Formula & System & Theory & Remark & Result \\
\hline
Ru(acac)3* → Ru(acac)2* + acac* on O-precovered Ru(10-15) (5.9 O/nm²) & 1.69 nm² cell, acac: acetylacetonate & harmonic transition-state theory on rev-vdW-DF2 & this method missed its lab check on clean surfaces' barriers; the layer rearranges into a higher form than its reference, and a lower one may exist; the search may have missed a lower arrangement of the layer; may be too fast, as any rise to the separated fragments isn't counted & log10 of the forward rate constant in s⁻¹ at 200 °C 6.3; log10 of the forward rate constant in s⁻¹ at 300 °C 7.5; log10 of the forward rate constant in s⁻¹ at 400 °C 8.4; log10 γ (reaction probability per gas-phase collision with the surface, no blocking by the layer, 300 °C) 0.0 \\
the reaction RhH(CO)4* + H* → Rh(CO)4* + H2* on Rh(111) precovered with 9.9 H per nm² & 1.01 nm² cell & harmonic transition-state theory on optB88-vdW//rev-vdW-DF2 & the same calculation in rev-vdW-DF2 missed its lab check on clean surfaces' barriers; an adsorbed state may be short-lived; it may split as it lands; the path may rise further; only an estimate, as no saddle converged; may be too fast, as any rise to the separated fragments isn't counted & log10(kf/s⁻¹) at 200 °C, per site at unit coverages 7.7; log10(kf/s⁻¹) at 300 °C, per site at unit coverages 8.8; log10(kf/s⁻¹) at 400 °C, per site at unit coverages 9.6 \\
cleavage of bromine from surface-bound MoBr3, with MoBr2 and Br both staying adsorbed, on Mo5Si3(110) terminated by silicon & - & harmonic transition-state theory on rev-vdW-DF2 & this method missed its lab check on barriers & log10 of the forward rate constant in s⁻¹ at 200 °C 7.3; log10 of the forward rate constant in s⁻¹ at 300 °C 8.1; log10 of the forward rate constant in s⁻¹ at 400 °C 8.7; log10 of the backward rate constant in site⁻¹ s⁻¹ at 300 °C and unit coverages 5.4 \\
reaction Al(CH3)2Cl* → Al(CH3)Cl* + CH3* on Al/Ni-terminated NiAl(110) precovered with 1.2 iPr-amd per nm² & 1.64 nm² cell, iPr-amd: N,N'-diisopropylacetamidinate & harmonic transition-state theory on r²SCAN+rVV10//rev-vdW-DF2 & the same calculation in rev-vdW-DF2 missed its lab check on clean surfaces' barriers; the barrier may be too high, as the path starts above the reactants' lowest state; the saddle has no imaginary mode on a rigid slab; may be too fast, as any rise to the separated fragments isn't counted & log10 of the forward rate constant in s⁻¹ at 200 °C 9.1; log10 of the forward rate constant in s⁻¹ at 300 °C 9.8; log10 of the forward rate constant in s⁻¹ at 400 °C 10.2; log10 γ (reaction probability per gas-phase collision with the surface, no blocking by the layer, 300 °C) 0.0 \\
reaction Hf(HN(CH3)2)(N(CH3)2)2(NH2)* → Hf(N(CH3)2)2(NH2)* + HN(CH3)2* on Hf/N-terminated HfN(100) & - & harmonic transition-state theory on RPBE//rev-vdW-DF2 & the barrier may be far too high, as the top wasn't joined to the reactant; no saddle, as the path falls straight to the products & log10 of the forward rate constant in s⁻¹ at 200 °C 10.6; log10 of the forward rate constant in s⁻¹ at 300 °C 11.3; log10 of the forward rate constant in s⁻¹ at 400 °C 11.8; log10 of the backward rate constant in site⁻¹ s⁻¹ at 300 °C and unit coverages 11.5 \\
reaction Ir(MeCp)(cod)* → Ir(cyclo[C(CH2)CHCHCHCH])(cod)* + H* on Ir(111) precovered with 5.0 O per nm² & 1.61 nm² cell, cod: 1,5-cyclooctadiene & harmonic transition-state theory on rev-vdW-DF2 & this method missed its lab check on clean surfaces' barriers; may be too fast, as any rise to the separated fragments isn't counted & log10 of the forward rate constant in s⁻¹ at 200 °C 6.3; log10 of the forward rate constant in s⁻¹ at 300 °C 7.5; log10 of the forward rate constant in s⁻¹ at 400 °C 8.3 \\
the reaction Al(CH3CH(CH2)CH3)(Me-amd)* → Al(Me-amd)* + CH3CH(CH2)CH3* on Al/Cu-terminated θ-CuAl2(101) & Me-amd: N,N'-dimethylacetamidinate & harmonic transition-state theory on optB88-vdW//rev-vdW-DF2 & the same calculation in rev-vdW-DF2 missed its lab check on barriers & log10 of the forward rate constant in s⁻¹ at 200 °C 5.9; log10 of the forward rate constant in s⁻¹ at 300 °C 7.1; log10 of the forward rate constant in s⁻¹ at 400 °C 8.0; log10 of the backward rate constant in site⁻¹ s⁻¹ at 300 °C and unit coverages 9.9 \\
CH2NH2* → CH2* + NH2* on Al/Ru-terminated RuAl(110) & - & harmonic transition-state theory on rev-vdW-DF2 & this method missed its lab check on barriers; further bonds break past the saddle & log10 of the forward rate constant in s⁻¹ at 200 °C 4.9; log10 of the forward rate constant in s⁻¹ at 300 °C 6.4; log10 of the forward rate constant in s⁻¹ at 400 °C 7.4; log10 of the backward rate constant in site⁻¹ s⁻¹ at 300 °C and unit coverages 3.0 \\
Cl transfer to the surface (SiHCl3* → SiHCl2* + Cl*) on the Si-terminated (112) slab of tetragonal MoSi2 with a preadsorbed F layer of 14.5 atoms nm⁻² & supercell area of 1.24 nm² & harmonic transition-state theory on rev-vdW-DF2 & this method missed its lab check on clean surfaces' barriers; the surface itself rearranges; the layer has a lower arrangement that the search missed; the layer rearranges into a higher form than its reference, and a lower one may exist; may include a further rebuilding of the surface & log10 of the forward rate constant in s⁻¹ at 200 °C -21.9; log10 of the forward rate constant in s⁻¹ at 300 °C -16.0; log10 of the forward rate constant in s⁻¹ at 400 °C -11.8 \\
surface reaction HCOOH_ads → CHOH_ads + O_ads on Mo(321) with 3.6 × 10¹⁴ cm⁻² of preadsorbed N(CH3)2 & supercell area of 1.11 nm² & harmonic transition-state theory on optB88-vdW//rev-vdW-DF2 & the same calculation in rev-vdW-DF2 missed its lab check on clean surfaces' barriers & log10 of the forward rate constant in s⁻¹ at 200 °C 8.4; log10 of the forward rate constant in s⁻¹ at 300 °C 9.2; log10 of the forward rate constant in s⁻¹ at 400 °C 9.8 \\
reaction Ni(CH2CHCH2)(Cp)* → Ni(CH2CHCH2)* + (Cp)* on Ni/Si-terminated NiSi(111) precovered with 2.6 N(CH3)2 per nm² & supercell area of 1.16 nm² & harmonic transition-state theory on RPBE//rev-vdW-DF2 & the layer rearranges into a higher form than its reference, and a lower one may exist; the barrier may be too high, as the path starts above the reactants' lowest state; may be too fast, as any rise to the separated fragments isn't counted; the reactant is unbound in this method, so this means little & log10 of the forward rate constant in s⁻¹ at 200 °C 5.1; log10 of the forward rate constant in s⁻¹ at 300 °C 6.4; log10 of the forward rate constant in s⁻¹ at 400 °C 7.4 \\
reaction AlH3(N(CH3)3)* → AlH3* + N(CH3)3* on Al-terminated Al3Ta(110) precovered with 7.2 Cl per nm² & supercell area of 1.4 nm² & harmonic transition-state theory on rev-vdW-DF2 & this method missed its lab check on clean surfaces' barriers; the surface itself rearranges; an adsorbed state may be short-lived; the layer has a lower arrangement that the search missed; may include a further rebuilding of the surface; may be too fast, as any rise to the separated fragments isn't counted; further bonds break past the saddle & log10 of the forward rate constant in s⁻¹ at 200 °C 1.5; log10 of the forward rate constant in s⁻¹ at 300 °C 3.7; log10 of the forward rate constant in s⁻¹ at 400 °C 5.2 \\